Computed values

Q: What does DFT-PBEsol give for LaIr3Si2 [P6/mmm]?
A: The formation energy per atom is -0.96 eV atom⁻¹.

Task: estimate the DFT-PBEsol result for Pb2AsVO6 [Amm2].
Answer: formation energy per atom -1.65 eV atom⁻¹

Q: What does DFT-r2SCAN give for Fe4CoNi3 [I4/mmm] (remark: doubtful: it includes the strain energy of another functional's geometry)?
A: The formation energy per atom is -0.05 eV atom⁻¹.

Q: What does DFT-PBEsol give for a two-dimensional structure of ordered MoSe0.5S1.5?
A: The formation energy per atom is -0.92 eV atom⁻¹.